Calculated properties

Formula; Symmetry; Case; Theory; Result
YBi₃O₄Se₂; Amm2; -; r2SCAN+rVV10; computed bandgap energy 1.87 eV
Pd₅Bi₂; P-1; neutral Pd monovacancy (VPd) (site 2 of 4), 28 atoms per supercell; r2SCAN; "mean radial shift ⟨Δr⟩ of the defect's first neighbours (negative if inward) -0.023 Å; maximum atomic displacement in the host lattice 0.057 Å"
In3AlNP3; Cm; -; HSE06; computed bandgap energy 0.00 eV
AgCuAl₆; Fm-3m; neutral Cu monovacancy (VCu), 32 atoms per supercell; r2SCAN; "mean radial shift ⟨Δr⟩ of the defect's first neighbours (negative if inward) 0.008 Å; maximum atomic displacement in the host lattice 0.010 Å"
SnGe₇Te₈; Pm; -; r2SCAN; "unit-cell edge length a 6.159 Å; b 8.447 Å; cell length c 8.899 Å"
rock salt zirconium mononitride; Fm-3m; Ta-for-Zr substitution (TaZr), substituted fraction x = 1/27; LDA; mean density of states in a window of roughly ±0.4 eV centred on EF 0.329 states/eV per atom
La4HfTi2O12; R-3; -; DSH; computed bandgap energy 6.00 eV
A15 Ti₃Pt; -; Si-for-Pt substitution (SiPt), substituted fraction x = 1/8; PBEsol; mean density of states in a window of roughly ±0.4 eV centred on EF 1.171 states/eV per atom
TiVN; P3m1; -; HSE06; mean density of states in a window of roughly ±0.4 eV centred on EF 0.286 states/eV per atom
LaSn; P2₁/m; -; MACE-MPA-0 (machine-learned potential); "isotropic shear modulus μ (Hill approximation) 24.61 GPa; Hill-averaged Young's modulus 64.09 GPa; Poisson's ratio from the Hill-averaged bulk and shear moduli 0.302; speed of sound (longitudinal, polycrystalline) 3.614 km/s; polycrystalline transverse sound velocity 1.924 km/s; Debye temperature from elastic constants 201.2 K"
RuB (ruthenium monoboride); P6₃/mmc; (10-10) face, t_film = 12.3 Å; SevenNet-l3i5 (machine-learned potential); γ_surf 2.04 J m⁻²
B2 TiRu; Pm-3m; -; WC+SOC; mean density of states in a window of roughly ±0.4 eV centred on EF 0.306 states/eV per atom